A Cl atom (in Cl2P; bonded to P, and to Ti of the surface; one of 2 alike) of reacted PCl3 (split into Cl2P (on Ti) and Cl (on Ti)) on pristine TiN (100) facet (coverage = 0.86/nm2) was studied in RPBE ΔSCF on r2SCAN+rVV10 geometries (remark: not checked against measurements; other products may be lower), where its Cl 2p3/2 binding energy shift relative to Cl bonded to P in gas-phase PCl3 (work function of the adsorbate-free surface added) equals -4.16 eV.
Zn2SnO4 (P4122) containing 7.7×10²⁰ cm⁻³ substitutional Ti on Zn sites (3.12% site fraction) (periodic dopant array (neutral), site among 6 O, lattice not relaxed for doping (undoped r2SCAN), site symmetry 2) was studied in r2SCAN (remark: not checked against measurements), where its average distance from Ti to its nearest neighbors equals 2.063 Å, its shortest Ti nearest-neighbor distance equals 2.020 Å, its largest distance from Ti to a nearest neighbor equals 2.144 Å, its off-centre displacement of titanium equals 0.03 Å, its magnetic moment per dopant atom equals 0.96 μB and its mean nearest-neighbour distance at the substitution site in the pristine host equals 2.123 Å.
Rh(CH2CHCH2) adsorbed on Al/Rh-terminated RhAl(110) precovered with 11.9 Al per nm² (1.01 nm² cell) was studied in rev-vdW-DF2, where its d(Rh_ads–Al_surf), shortest equals 2.61 Å, its shortest rhodium-rhodium bond from adsorbate to surface equals 3.13 Å, its d(C_ads–Al_surf), shortest equals 2.08 Å, its d(Rh–C) in the adsorbate equals 2.32 Å, its longest C–H bond in the adsorbed species equals 1.10 Å and its length of the longest C-C bond within the adsorbed species equals 1.43 Å.
A surface O atom (bonded to H and Si, and to Zr of the adsorbate; donating an H bond to Cl; level with the adsorbate-free surface's top heavy atom) beside reacted ZrCl4 (split into Cl3Zr (on O) and Cl (with no bond to the surface)) on OH–Si(111) with 100% coverage of the atop sites (coverage = 0.87/nm2) was studied in HSE06 ΔSCF on r2SCAN+rVV10 geometries (remark: its lab check passed, but had no case like this; an idealized termination; other products may be lower), where its O 1s BE (vs. E_vac of the adsorbate-free surface, one-point calibration to experiment) equals 536.43 eV.
The N–vacancy complex (N_O–Vac_Mg) in periclase (magnesia) (charge +1, spin 1, about Cs symmetry, nucleus: Mg with 5 O at 1.94 to 2.16 Å and 1 N at 2.17 Å, 2.17 Å from the atom with the most spin) was studied in r2SCAN on HSE06 geometries, where its C_Q(²⁵Mg) equals 3.64 MHz and its atomic spin population (Voronoi partitioning) equals 0.024 electrons.
Within rev-vdW-DF2, Al(C2H5)(dmap) adsorbed on Al-terminated Ni2Al3(10-11) (dmap: 1-dimethylamino-2-propoxide) is found to have a shortest aluminum-aluminum bond from adsorbate to surface of 2.55 Å, a d(O_ads–Al_surf), shortest of 1.92 Å, a d(Al–C) in the adsorbate of 2.00 Å, a length of the longest C-C bond within the adsorbed species of 1.54 Å, a d(Al–O) in the adsorbate of 1.89 Å and a d(C–O) in the adsorbate of 1.45 Å.
An O atom (bonded to 2 In and 2 Ga; 3.76 Å from the defect) at interstitial H (charge -1; as a hydroxyl; nearest metals Ga at 2.4 Å, In at 2.7 Å, In at 2.8 Å, Ga at 3.0 Å and Ga at 3.1 Å) in a-In-Ga-O (cation ratio In:Ga = 1:1) was studied in HSE06 on r2SCAN geometries (remark: such values missed their lab check; a learned potential made the glass; it may ionize in a larger cell; metals trap two of the electrons, and in HSE06 such forms are almost never as stable as charge +1), where its oxygen-17 quadrupolar coupling C_Q equals 2.67 MHz.
Within r2SCAN+rVV10//rev-vdW-DF2, Al(C2H5)Cl2* on Al-terminated NiAl(100) (remark: the same calculation in rev-vdW-DF2 missed its lab check on binding energies) is found to have a harmonic free energy of adsorption at 10 Pa and 200 °C of -1.43 eV, a harmonic free energy of adsorption at 10 Pa and 300 °C of -1.16 eV and a harmonic free energy of adsorption at 10 Pa and 400 °C of -0.90 eV.
Cu segregated to the coincidence interface between Ir(111) and N-terminated wurtzite AlN(000-1) (one solute per 0.77 nm² of interface, lattice-matched at 4:3 surface cells with a 30° twist, mismatch strain of 1% and 1% taken up by AlN) was studied in r2SCAN (remark: not checked against measurements; an idealized interface, with no sites tried inside the AlN; the fracture surfaces are metastable), where its surface segregation energy E_seg^surf relative to substitution in bulk Ir, solute on the Ir fracture surface (negative if bound) equals -1.86 eV.
A surface F atom (bonded to Hf; 0.5 Å below the adsorbate-free surface's top heavy atom) beside intact adsorbed ClF3 on fluorinated (-111) surface of monoclinic HfO2 with 18.3 F atoms per nm² (coverage = 0.76/nm2) was studied in r2SCAN+rVV10 (remark: the surface is metastable, as it has a lower form; partly dissociated, with a bond stretched by over 18%; a bond of the surface opens), where its interatomic distance between bonded F and Hf atoms equals 1.91 Å.
V_OH defect (one H inside an O vacancy) in a-In-Al-Zn-O with In:Al:Zn = 3:1:2 (averaged across sites) was studied in HISS (remark: a learned potential made the glass; not checked against measurements; in r2SCAN it would probably ionise first at some sites), where its minimum single-hop migration barrier of H among metal sites, q = +1 equals 1.43 eV and its lowest single-hop barrier from metal-bound H to hydroxyl, charge state +1 equals 1.21 eV.
Within PBEsol, a-Ti54Al36O10 (from a melt-quench simulation) (remark: a learned potential made the glass) is found to have an electronic DOS N(ε_F) per atom of 0.86 states/(eV atom).